First-principles data

## TiRuO3 (P21/m), (110) surface, 10.8 Å film
DFT-r2SCAN results
ionization energy: 4.98 eV

## Ba2AuSb (Fm-3m), (110) surface, 11.5 Å film
HISS results
ionization energy: 3.29 eV

## GdAlO3 perovskite (Pnma), (100) surface, 8.0 Å film
DFT-HSE06 results
ionization energy: 7.18 eV

## HgZn$_2$O$_3$ (Fdd2), (010) surface, 15.3 Å thick
DFT-HSE06 results
ionization energy: 6.40 eV

## FrLuS$_2$, film with its surfaces parallel to the (11$\bar{2}$0) planes, film thickness ~8 Å, plane indexed on the ordered lattice
DFT-r2SCAN results
ionization energy: 4.35 eV

## Ti$_2$Pd$_2$GaBi (I$\bar{4}$2d), (110) surface, 4.3 Å thick
r²SCAN+D3(BJ) results
ionization energy: 4.24 eV

## HfTiPt$_2$Se$_8$ (C2), isolated sheet, thickness of 2 layers
rVV10 results
remark: doubtful: the cells may differ in a second way, such as a distortion that only some of them made, so their differences needn't come from the stated change
ionization energy: 5.55 eV

## (11-20)-oriented hexagonal RbK2Bi surface (P-6m2), 9.3 Å film
DFT-HSE06 results
ionization energy: 2.68 eV

## Zn$_3$Se$_2$Te (I$\bar{4}$m2), (100) surface, 8.2 Å thick
N12 results
ionization energy: 5.16 eV

## AgZn$_2$BO$_4$ (I$\bar{4}$2m), (100) surface, 7.1 Å thick
HLE17 results
ionization energy: 7.83 eV

## UBi$_2$O$_6$ (P$\bar{3}$m1), (11$\bar{2}$0) surface, 5.8 Å thick
DFT-PBEsol results
ionization energy: 5.85 eV

## Cs6AlSb3 (P21/m), (010) surface, 9.7 Å film
r²SCAN+rVV10 results
ionization energy: 2.20 eV